DFT results

We ran LC-ωPBE-D3(BJ)/SMD//B3LYP-D4 on the aqueous oxidation of the Si-Si bond of SiH2(OH)-Si(GeH3)3 (a cluster model of SiGe) by HO2⁻ (multistep oxidation in 1 M etchant with 3 extra explicit solvent waters) (remark: this method missed its lab check; the change with temperature is unreliable) and found that its log10(k<sub>Eyring</sub>/s⁻¹) per bond at 80 °C with 1 mol/L etchant is 6.1.
When an O vacancy with added 2 F near the interface of amorphous HfO2 on amorphous InGaZnO4 (0.0 Å into the amorphous HfO2 from interface 1) is calculated with HISS (remark: one site in one model; includes a wider rearrangement of the stack; the same calculation in HSE06 missed its lab check), the (+2/0) charge transition level above the VBM of amorphous InGaZnO<sub>4</sub> is 2.16 eV.
We ran GGA-PBEsol on the band of the bend of OH bonded to Si (mixed with the Si-O stretch of OH bonded to Si; motion of the slab's own bonds; the 4th highest in wavenumber of 4 such; one mode per cell) at the reacting site before the step O-H* + Hf(NEtMe)4 → O-Hf(NEtMe)3* + HNEtMe on amorphous SiO<sub>2</sub> with 4.1 OH/nm² (1.5 nm² supercell) (remark: not checked against measurements; one small patch, and a learned potential made the glass; less sure, as it couples to atoms that were held) and found that its I<sub>IR</sub> per cell (E ⊥ surface) is 14 km/mol.
We ran DLPNO-CCSD(T)/CBS//B3LYP-D4 plus ωB97M-V/SMD solvation on the aqueous-phase reaction of HF plus H<sub>3</sub>O⁺ with the aluminum silicate model cluster Al(OH)<sub>2</sub>(H<sub>2</sub>O)–OSi(OH)<sub>3</sub> that breaks the Al–O bond (with 3 extra waters treated explicitly, 1 mol L⁻¹ preassembled etchant, metal first coordinates the incoming group) (remark: this method missed its lab check; includes the metal's uptake of water; the metal may hold too few waters; forms with a further bridge, which can be much lower, were left out) and found that its Gibbs energy change ΔG for forming the prereaction complex from the separated reactants at 25 °C is -41.0 kJ/mol, its first transition-state free energy with respect to infinitely separated reactants (aluminum–fluorine bond formation and hydrogen transfer, 25 °C) is -11.5 kJ/mol, its relative Gibbs energy of intermediate 1 (bond intact, new group other than H2O on the metal center, 25 °C, separated reactants = 0) is -104.0 kJ/mol, its Gibbs free energy of TS2 (2 H transfers) relative to the separated reactants at 25 °C is -55.4 kJ/mol, its relative Gibbs energy ΔG of INT2 (bond uncleaved, incoming non-water group bound to the metal, 25 °C, separated reactants as zero) is -68.6 kJ/mol and its free energy at 25 °C of the third activated complex (cleavage of the Al-O bond) with the separated reactants taken as zero is -25.7 kJ/mol.
We ran r2SCAN on HSE06 geometries on O<sub>i</sub>–H<sub>i</sub> in m-ZrO<sub>2</sub> (charge 0, spin 1/2, about C1 symmetry, nucleus: Zr with 8 O at 2.10 to 2.40 Å, 2.21 Å from the atom with the most spin) (remark: this charge is never the stable one; the sign means little, as η is near 1) and found that its ⁹¹Zr nuclear quadrupole coupling constant (NQCC) is -32.8 MHz.
We ran harmonic transition-state theory on RPBE//rev-vdW-DF2 on the reaction AlHI2* → AlI2* + H* on Al-terminated Al3Ti(110) and found that its log10 of the rate constant of the forward reaction in s⁻¹ at 200 °C is 9.7, its log10 of the rate constant of the forward reaction in s⁻¹ at 300 °C is 10.4, its log10 of the rate constant of the forward reaction in s⁻¹ at 400 °C is 10.8, its log10 of the reverse reaction rate per site in s⁻¹ at unit coverages and 300 °C is 10.7 and its log10 of the probability of reaction per surface impingement from the gas at 300 °C is 0.0.
When polar orthorhombic (Pca21) HfO2 with Gd on 6.25% of the cation sites and Nb on 6.25% of the cation sites (stress-free, one quasi-random Hf28Gd2Nb2O64 cell) is calculated with r²SCAN (remark: not checked against measurements), the unit-cell parameter a is 5.262 Å, the unit-cell dimension along the b axis is 5.050 Å and the lattice constant c is 5.077 Å.
We ran B2GP-PLYP-D3(BJ)//ωB97X-D3(BJ) on gaseous BaCl (name: barium monochloride) (remark: not checked against measurements) and found that its ionization energy without geometry relaxation is 5.00 eV, its AIE is 5.00 eV, its E(neutral) − E(anion) with both at the neutral equilibrium geometry is 0.88 eV, its adiabatic electron affinity EA_ad is 0.95 eV and its vertical detachment energy (VDE) of the anion is 0.94 eV.
We ran ωB97X-D3(BJ) on Ga(CH<sub>3</sub>)<sub>3</sub> + BCl<sub>3</sub> → Ga(CH<sub>3</sub>)<sub>2</sub>Cl + BCl<sub>2</sub>CH<sub>3</sub> (gas-phase ligand exchange) and found that its Ga-Cl bond length in the first product (bond formed by the reaction) is 2.17 Å, its MBO(Ga–Cl) for the new bond in the first product is 1.04, its charge on Ga in the first product from Hirshfeld population analysis is 0.53 e, its length of the new boron–carbon bond in the second reaction product is 1.56 Å, its MBO(B–C) for the new bond in the second product is 1.21 and its Hirshfeld charge of the boron atom in the second product is 0.18 e.
We ran harmonic transition-state theory on RPBE//rev-vdW-DF2 on the NH(a) → H(a) + N(a) dissociation step on the Mo(111) facet and found that its log10 of the rate constant of the forward reaction in s⁻¹ at 200 °C is 6.9, its log10 of the rate constant of the forward reaction in s⁻¹ at 300 °C is 8.0, its log10 of the rate constant of the forward reaction in s⁻¹ at 400 °C is 8.8 and its log10 of the reverse reaction rate per site in s⁻¹ at unit coverages and 300 °C is 3.3.
We ran r2SCAN + a Boltzmann size-effect model on YRu<sub>2</sub>Si<sub>2</sub> (space group I4/mmm) (monocrystalline with (001) top facet, current flow along [100], zero surface specularity) (remark: not checked against measurements; its bulk resistivity comes from a calculation that missed its lab check) and found that its film resistivity ρ at t = 5 nm, T = 295 K is 33.9 micro-ohm cm, its film resistivity ρ at t = 10 nm, T = 295 K is 26.5 micro-ohm cm and its film resistivity ρ at t = 20 nm, T = 295 K is 22.4 micro-ohm cm.
We ran r2SCAN+rVV10 on the reaction SiH3(g) + Cl* → SiH3Cl(g) (abstraction by a radical) at a surface Ge atom on Cl-covered Ge(001)-2×1 (2.56 nm² cell) (remark: this method missed its lab check on barriers; no saddle was found; the barrier from the intact adsorbed state is unknown) and found that its activation energy from the start of the reaction path is 0.00 eV and its overall energy barrier including desorption (largest rise from any state to a later one) is 0.28 eV.
We ran HSE06 on r2SCAN geometries on an O atom (bonded to 3 In and 1 Zn; 3.22 Å from the defect) at an O vacancy holding one H (charge +1; as H on metal; the missing O was bonded to 2 In, 1 Ga and 1 Zn; nearest metals In at 2.1 Å, Ga at 2.1 Å, In at 2.2 Å, Zn at 2.4 Å and Zn at 3.4 Å) in amorphous phase of In-Ga-Zn-O with 4:1:1 cation stoichiometry (remark: such values missed their lab check; a learned potential made the glass) and found that its oxygen-17 quadrupolar coupling C_Q is -3.64 MHz.
We ran r2SCAN + T-matrix and Boltzmann transport on W<sub>Al</sub> in alpha-Al<sub>2</sub>O<sub>3</sub> (defect charge +3, concentration 1e20 cm⁻³, carrier-phonon scattering not included) (remark: this method missed its lab check on dopants that give free carriers; the defect's scattering is probably a little low) and found that its mode-averaged phonon-defect scattering rate at ν = 2 THz is 7.4 ns⁻¹, its mode-averaged phonon-defect scattering rate at ν = 3 THz is 220 ns⁻¹, its mode-averaged phonon-defect scattering rate at ν = 4 THz is 430 ns⁻¹, its mode-averaged phonon-defect scattering rate at ν = 6 THz is 170 ns⁻¹, its mode-averaged phonon-defect scattering rate at ν = 8 THz is 210 ns⁻¹ and its mode-averaged phonon-defect scattering rate at ν = 12 THz is 200 ns⁻¹.
We ran r2SCAN+rVV10 on P42/nmc tetragonal ZrO<sub>2</sub>, Tm on 12.5% of cation sites, compensating O vacancies on 3.12% of O sites (fully relaxed Zr<sub>28</sub>Tm<sub>4</sub>O<sub>62</sub> supercell, one special quasi-random structure) (remark: not checked against measurements) and found that its mean electronic dielectric constant is 4.96.
We ran r2SCAN-D4//ωB97X-D3(BJ) on the gas-phase dissociative electron attachment e⁻ + Mo(allyl)(CO) → Mo(allyl)⁻ + CO (remark: not checked against measurements; a ground state's spin is unsure) and found that its 0 K thermochemical threshold energy is 1.18 eV.
When Ni at the Cu(111)/3C-SiC(111) coincidence interface with Si-terminated SiC (0.72 nm² of interface per solute atom, surface cell ratio 13:9, relative rotation 13.9°, residual SiC strain -1.4% / -1.4%) is calculated with GGA-PBEsol (remark: not checked against measurements; an idealized interface, with no sites tried inside the SiC), the impurity segregation energy from substitutional solution in bulk copper, energetically most favourable site (negative if bound) is -0.18 eV.
When a Zn atom (bonded to 4 O at 1.86 to 2.34 Å) in amorphous InGaZnO<sub>4</sub> generated with a cooling rate of 270 K/ps (defect-free quenched configuration #8) is calculated with r2SCAN with semicore states (remark: such values missed their lab check; a learned potential made the glass), the C_Q(⁶⁷Zn) is 43.6 MHz.
We ran r²SCAN on a Ga atom (bonded to 4 O; 2.26 Å from the defect) at an O vacancy (charge 0; the missing O was bonded to 3 Ga; nearest metals Ga at 1.4 Å, Ga at 1.6 Å, Ga at 2.3 Å, Ga at 3.4 Å and Zn at 3.4 Å) in amorphous Ga-Zn oxide (Ga:Zn = 2:1) (remark: such values missed their lab check; a learned potential made the glass) and found that its ⁷¹Ga NMR quadrupolar coupling parameter C_Q is 30.1 MHz and its asymmetry parameter η of the electric field gradient tensor is 0.72.
We ran r2SCAN-D4//ωB97X-D3(BJ) on dissociative ionization of gaseous GaH(OH<sub>2</sub>) into Ga(OH<sub>2</sub>) + H⁺ + 2 e⁻ by electron impact (remark: not checked against measurements) and found that its 0 K thermochemical threshold energy is 16.41 eV.
We ran r2SCAN-D4//ωB97X-D3(BJ) on the gas-phase dissociative electron attachment e⁻ + SeMe(NHMe) → Se(NHMe) + CH3⁻ (remark: not checked against measurements) and found that its 0 K thermochemical threshold energy is 2.16 eV.
We ran r2SCAN+rVV10//rev-vdW-DF2 on the surface reaction Ta(NH)F<sub>5</sub>* → TaF<sub>5</sub>* + NH* on the N termination of ε-phase TaN(10-11) (remark: the same calculation in rev-vdW-DF2 missed its lab check; the barrier may be far too high, as the path may not begin at the reactant's lowest pose) and found that its activation barrier relative to the adsorbed reactant is 0.73 eV.
When the gas-phase ligand exchange MoH2Cp2 + Al(CH3)3 → MoH(CH3)Cp2 + AlH(CH3)2 is calculated with PW6B95-D3(BJ)//ωB97X-D3(BJ) (remark: not checked against measurements), the enthalpy of activation at 298 K (singlet pathway, from separated reactants) is 124.4 kJ/mol.
When gaseous MoH2Cl3⁻ (triplet, anion of: trichlorodihydridomolybdenum) is calculated with ωB97X-D3(BJ), the center-to-ligand Mo-H separation is 1.658 Å, the shortest center-to-ligand Mo-Cl distance is 2.320 Å, the max. central atom-ligand distance d(Mo-Cl) is 2.395 Å, the smallest Cl–Mo–Cl valence angle is 93 °, the largest angle subtended at Mo by two Cl atoms is 126 ° and the smallest ∠(Cl–Mo–H) is 83 °.